| Crystal | Symmetry | Case | Method | Remark | Vacuum work function [eV] |
|---|---|---|---|---|---|
| ordered Hf₀.₅Ti₀.₅N | C2/m, #12 | (100) surface, film 13.9 angstroms in thickness | DFT-PBEsol | - | 3.50 |
| UAsS | P4/nmm | (001) surface, 7.9 Å film | HISS | doubtful | 4.31 |
| Hf3Ti2Se10 | C2/m | sheet, 2 layers | DFT (LDA) | doubtful | 5.57 |
| NbIrCuAl | F4̄3m, #216 | (110) surface, film 6.5 angstroms in thickness | DFT-PBEsol | - | 4.58 |
| RuIrNi₂Al₄ | R3̄m, #166 | (112̄0) surface, film 4.1 angstroms in thickness | DFT-PBEsol | - | 4.83 |
| ZrIr₂ | I4₁/amd, #141 | (001) surface, film 18.5 angstroms in thickness | DFT-r2SCAN | - | 4.66 |
| Ca₂YAu₂AgIn₃ | Amm2, #38 | (010) surface, film 6.8 angstroms in thickness | DFT-r2SCAN | - | 3.03 |
| Ti₂VN₃ | P2₁/m, #11 | (010) surface, film 8.8 angstroms in thickness | DFT-PBEsol | - | 3.42 |
| VMn3Te8 | - | neutral V-on-Te antisite (next to 3 Mn) in a sheet, 36-atom cell | DFT-PBEsol | doubtful | 4.57 |
| Sr₃Au₂Sn₂ | C2/m, #12 | (001) surface, film 7.6 angstroms in thickness | DFT-r2SCAN | - | 3.20 |
| CoNi₂Te₂ | Ibam, #72 | (010) surface, film 20.7 angstroms in thickness | DFT-PBEsol | - | 4.33 |
| SrCuIn₃ | I4mm, #107 | (100) surface, film 4.5 angstroms in thickness | DFT-PBEsol | - | 3.82 |
| Ba2AuSi | R3m | (11-20) surface, 4.4 Å film | DFT-HSE06 | - | 2.45 |
| MnNiSn | F-43m | (110) surface, 10.2 Å film | r2SCAN+rVV10 | - | 4.41 |
| SrCaAuAg | F4̄3m, #216 | (110) surface, film 7.9 angstroms in thickness | DFT-PBEsol | - | 2.77 |
| Ni₃Si₄ | C2/m, #12 | (001) surface, film 4.5 angstroms in thickness | DFT (LDA) | - | 4.79 |
| Hf₆ZrTi₂ | P6/mmm, #191 | (101̄0) surface, film 16.8 angstroms in thickness | DFT-HSE06 | - | 3.31 |
| ZrNi2Ge3 | I4/mmm | (001) surface, 11.9 Å film | SOGGA | - | 5.11 |
| Co₈Au | I4/mmm, #139 | (001) surface, film 7.1 angstroms in thickness | DFT-PBEsol | - | 4.79 |
| CmPd₃ | - | thin film exposing the (111) face, approx. 7 Å thick, with Zr on the outermost Cm sites | DFT-PBEsol | - | 4.85 |
| CaLa₂Ni₂ | Cmmm, #65 | (100) surface, film 6.2 angstroms in thickness | N12 | - | 2.58 |
| MoCoNi₂Si₅ | Imm2, #44 | (010) surface, film 5.7 angstroms in thickness | r2SCAN+rVV10 | - | 4.78 |
| RhCo₈ | I4/mmm, #139 | (100) surface, film 7.5 angstroms in thickness | DFT-HSE06 | - | 4.43 |
| NiBiTe | P3m1, #156 | (112̄0) surface, film 12.0 angstroms in thickness | SG4 | - | 4.43 |
| Ba3Ca | P-6m2 | (11-20) surface, 8.4 Å film | DFT (LDA) | doubtful: a label or description may not fit the structure that was computed | 2.54 |
| NbTi₂SiC₄ | P3m1, #156 | (112̄0) surface, film 4.9 angstroms in thickness | rMS-RPBEl | - | 3.56 |
| Co3NiCu2 | P-6m2 | (11-20) surface, 7.4 Å film | DFT-HSE06 | - | 4.34 |
| Mg5VRh6 | Cmmm | (010) surface, 12.9 Å film | DFT-PBEsol | - | 3.97 |
| SrNi₂Si₂ | I4/mmm, #139 | (101) surface, film 11.2 angstroms in thickness | rMS-RPBEl | - | 4.20 |
| W₂Mo | I4/mmm, #139 | (101) surface, film 11.9 angstroms in thickness | DFT-r2SCAN | - | 4.07 |
| YPd₃Au₄ | I4/mmm, #139 | (100) surface, film 10.2 angstroms in thickness | HSE12 | - | 4.47 |
| Ta₃Mo | - | thin film exposing the (001) face, around 11 Å thick, {332} surface in the parent cubic setting, substitutional W on the outermost Ta sites | HISS | - | 4.39 |